Calculated properties

When RbHgCl3 (Pm-3m) is calculated with r2SCAN+rVV10, the shear modulus is 13 GPa and the Young's modulus is 34 GPa.
We ran r2SCAN on orthorhombic GdCu$_4$Al (Cmmm, #65) and found that its shear modulus is 55 GPa and its Young's modulus is 143 GPa.
We ran r2SCAN+rVV10 on triclinic LiAgB$_2$O$_4$ (P-1, #2) and found that its shear modulus is 26.4 GPa and its Young's modulus is 69.2 GPa.
We ran r2SCAN+rVV10 on tetragonal Tl$_2$Cu$_2$HfTe$_4$ (P4$_2$/mcm, #132) and found that its shear modulus is 13 GPa and its Young's modulus is 35 GPa.
We ran r2SCAN on RuBeGe (Pnma) and found that its shear modulus is 118 GPa and its Young's modulus is 293 GPa.
When monoclinic CoHfF$_6$ (P2$_1$/c, #14) is calculated with r2SCAN+U, the shear modulus is 22.8 GPa and the Young's modulus is 42 GPa.
We ran r2SCAN on EuNi5H3 (P6mm) and found that its shear modulus is 43 GPa and its Young's modulus is 115 GPa.
When cubic Fe$_2$VAl (Fm-3m, #225) is calculated with r2SCAN, the shear modulus is 163.9 GPa and the Young's modulus is 400 GPa.
We ran r2SCAN on orthorhombic TiCrP (Pnma, #62) and found that its shear modulus is 116 GPa and its Young's modulus is 278 GPa.
When Rb2Pb(CO3)2 (R-3m) is calculated with r2SCAN, the shear modulus is 16 GPa and the Young's modulus is 43 GPa.
When cubic Os$_2$CrGe (Fm-3m, #225) is calculated with r2SCAN, the shear modulus is 157 GPa and the Young's modulus is 398 GPa.
When tetragonal BaIrBiF (P4/nmm, #129) is calculated with r2SCAN, the shear modulus is 30.3 GPa and the Young's modulus is 78.7 GPa.
We ran r2SCAN+rVV10 on hexagonal Tm$_3$TiBi$_5$ (P6$_3$/mcm, #193) and found that its shear modulus is 31.4 GPa and its Young's modulus is 81.8 GPa.
When rhombohedral K$_2$Zr(BO$_3$)$_2$ (R-3m, #166) is calculated with r2SCAN, the shear modulus is 40 GPa and the Young's modulus is 104 GPa.
We ran r2SCAN on HfRuPt2 (P4/mmm) and found that its shear modulus is 142 GPa and its Young's modulus is 360 GPa.
When tetragonal Zr$_4$NiBi$_2$ (I4/mcm, #140) is calculated with PBE, the shear modulus is 38 GPa and the Young's modulus is 98 GPa.